DFT results

With DFT (r2SCAN), we obtain for ZB indium arsenide a formation energy of -0.39 eV/atom. In experiments on InAs (F-43m), the formation enthalpy is -58.6 kJ/mol, or -0.304 eV/atom (298 K).

With RPBE, we obtain for Eu9MgB20O41S2 (P63/m) (remark: it relaxed far from the starting structure) an a-axis length of 8.446 angstrom and a c of 25.544 angstrom.